First-principles data

crystal	symmetry	system	functional	result
CaBi2Te4	No. 166	-	r2SCAN	theoretical band-gap energy 1.24 eV
Sr3(AsO4)2	No. 166	-	r2SCAN	magnetic moment per atom 0.00 μB/atom
Al2VO5	No. 63	start: HSE06	G0W0@HSE06	QP energy gap Eg from HSE06-based G0W0 2.87 eV; smallest direct QP gap between same-spin bands from one-shot GW on HSE06 2.87 eV; exchange splitting of the conduction band minimum from G0W0 on top of HSE06 0.67 eV; VBM exchange splitting ΔEex (G₀W₀/HSE06) 1.92 eV
Zr4Ga2S	C2/m	-	r2SCAN	⟨ε2^inter⟩ (λ = 800–2500 nm) 28.1; average 700–1350 nm optical absorption per particle volume for a small spherical nanoparticle in water 5.6 μm² per μm³; average 400–700 nm optical absorption per particle volume for a small spherical nanoparticle in water 15.3 μm² per μm³
ThAl4C4 (110)	No. 87	-	r2SCAN	specific surface energy 1.76 J/m2
Zr6N	No. 162	-	r2SCAN	r2SCAN resistivity of a square wire of width 8 nm at 300 K, including any spin-orbit correction 100.5 uOhm cm; τ_Drude (300 K, r2SCAN, SOC-corrected where applicable) 8.9 fs; electrical resistivity due to phonon scattering at 77 K in the Ziman approximation, using r2SCAN with any correction for spin-orbit interaction 13.97 uOhm cm; r2SCAN plasma energy including any spin-orbit correction 2.47 eV; d ln ρe-ph/dT at T = 300 K (r2SCAN, SOC-corrected where applicable) 0.364 % per K; r2SCAN electrical resistivity anisotropy ratio (max/min, including any SOC correction) 1.24
LaTaO4	Cmc21	-	r²SCAN+rVV10	B0 147 GPa
LuPtAu2	No. 59	-	r²SCAN, with independent particles	k (film, λ = 365 nm) 2.54; real part of the film's complex refractive index at 365 nm 2.46
Sc2Co3Al	No. 166	-	G0W0@r²SCAN	inelastic lifetime τ of 2 eV electrons in the G0W0 approximation 3.5 fs; electron inelastic mean free path λ at 2 eV in the G0W0 approximation 0.8 nm; electron inelastic mean free path λ at 5 eV in the G0W0 approximation 0.32 nm; τh at 2 eV (G₀W₀) 4.5 fs; hole IMFP at 2 eV (G0W0) 0.6 nm
ordered ZnSe0.75S0.25 (11-20)	No. 160	-	r²SCAN+rVV10	specific surface energy 0.56 J/m2
Ba2LuBiO6 (11-23)	No. 148	-	r2SCAN	specific surface energy 1.11 J/m2
Zn2GeS4	No. 121	-	r2SCAN	formation energy from the elements -0.73 eV per atom
MnFe2B4	Immm	(114) surface	r2SCAN	specific surface energy 2.21 J/m2
Tl3TaS4	No. 217	-	r2SCAN	density ρ 6.59 g/cm^3; decomposition energy ΔEd (compound minus competing phases) -53 meV per atom; cohesive energy (E_coh) 4.07 eV per atom
BaSeO3	No. 11	-	DD-r²SCANH with spin-orbit coupling	minimum direct energy gap less the fundamental gap with the dielectric-dependent hybrid DD-r²SCANH 0.00 eV
Ba2Cd2Bi3	No. 12	-	r²SCAN+rVV10	density ρ 7.52 g/cm^3; decomposition energy ΔEd (compound minus competing phases) -4 meV per atom; cohesive energy (E_coh) 2.84 eV per atom; N(EF) 0.02 per eV per atom
LiZr3Te6	No. 162	spin-orbit: if heavy	the bands' velocities (r²SCAN, with PBEsol's spin-orbit correction)	r2SCAN plasma energy including any spin-orbit correction 2.56 eV
ilmenite-type CuVO3	No. 148	temperature: 900, bands: hse06	Boltzmann transport at a constant relaxation time (r²SCAN's bands fitted to HSE06's, with spin-orbit coupling)	intrinsic (undoped) thermoelectric power at 900 K -248 μV K⁻¹
Sn2Sb2Se5	No. 164	-	r2SCAN	B0 28 GPa
φ-Mn3Al10	-	-	r2SCAN	middle principal plasma frequency normalised by the highest 1; solar absorptivity of a planar surface 38 %; light transmittance τv of a layer of thickness 10 nm under daylight illumination 15 %; negative of the ratio of the real to the imaginary part of the permittivity at 250 nm 0.83; R(250 nm) 64 %; reflectance difference between polarizations at 250 nm 0 points
SrV3O7	No. 59	-	r2SCAN	B0 53 GPa
SrAg2Bi2	No. 129	-	PBEsol	theoretical band-gap energy 0.00 eV
RuSeS	No. 198	-	r2SCAN	formation energy from the elements -0.60 eV per atom
BaAlSi5O2N7	No. 1	-	HSE06	theoretical band-gap energy 5.28 eV